With r2SCAN, we obtain for the 197Au Mössbauer resonance in Au2Ag6Pd3 (space group P-1) a quadrupole splitting ΔEQ of Au of -0.33 mm/s, a main component Vzz of the EFG tensor at Au of -2.84 ×10²¹ V/m² and a η of the EFG at Au of 0.72.
With r2SCAN, we obtain for the 197Au Mössbauer spectrum of Lu2Au2Sn (space group P42/mnm) a quadrupole splitting ΔEQ of Au of 1.25 mm/s, a main component Vzz of the EFG tensor at Au of 11.2 ×10²¹ V/m² and a η of the EFG at Au of 0.56.
With r2SCAN, we obtain for the 193Ir Mössbauer resonance in Ir2PdHgO6 (space group Cmmm) a quadrupole splitting ΔEQ of Ir of 1.71 mm/s, a main component Vzz of the EFG tensor at Ir of 10.7 ×10²¹ V/m² and a η of the EFG at Ir of 0.45.
With r2SCAN, we obtain for the 197Au Mössbauer resonance in InZn2Au2 (space group P4/mbm) a quadrupole splitting ΔEQ of Au of 1.80 mm/s, a main component Vzz of the EFG tensor at Au of 14.8 ×10²¹ V/m² and a η of the EFG at Au of 0.98.